Computed values

## InGaZnO4 with an amorphous structure, O atom (bonded to 1 In, 1 Ga and 1 Zn; 3.02 Å from the defect) at interstitial H (charge -1; as H on metal; nearest metals Zn at 1.7 Å, In at 2.1 Å, Zn at 2.9 Å, Ga at 3.0 Å and In at 3.2 Å)
r2SCAN results
remark: not checked against measurements; a learned potential made the glass; usually not the lowest form at this charge; includes a lasting rearrangement of the glass; without the cell's charged background, about 0.2 eV higher per unit of positive charge; with the core hole its sign may differ
initial-state O 1s binding-energy shift (relative to its element's mean in the defect-free film): -0.54 eV
initial-state O 1s binding-energy shift (relative to the same atom without the defect): -0.12 eV